DFT results

HSE06 gives Ti5Al3 in Cmmm a theoretical electronic band gap of 0.0 eV. HSE06 predicts that MgSiO3 in Pbca (+4.5% shear strain between [010] and [001]) has a theoretical electronic band gap of 6.7 eV. Measurements on unstrained MgSiO3 (enstatite, Pbca) find a band gap of 8.8 eV (300 K, normal-incidence specular reflectance).